Calculated properties

compound, space group, system, experiment, theory, calculated band gap [eV]
SnPbS2, Amm2, "+1% biaxial strain in the (001) plane, other dimensions held", unstrained SnPbS2 (Pnma): optical gap = 1.05 eV, MS0, 0.83